## clean (0001) surface of cobalt, C atom (bonded to O and 2 C, and to Co of the surface) of intact adsorbed acetone, areal coverage of 1.19 per square nanometer
r2SCAN+rVV10 results
C–O bond length: 1.37 Å
bond distance R(C–C): 1.50 Å
d(C–Co_surf): 2.02 Å
z coordinate relative to the highest non-hydrogen atom of the slab without adsorbate: 2.1 Å